{"compound": "rhombohedral molybdenum disulfide", "lab value": "a = 3.16, c = 18.45 Å (molybdenite-3R), density 5.0098 g/cm³ (3R, single crystal)", "method": "rev-vdW-DF2", "cell parameter a [Å]": 3.171, "unit-cell edge length c [Å]": 18.44, "ρ [g/cm^3]": 4.964, "mean NN distance [Å]": 2.410, "shortest Mo–X distance (X in the first shell) [Å]": 2.410, "longest Mo–neighbour distance in the first coordination sphere [Å]": 2.410}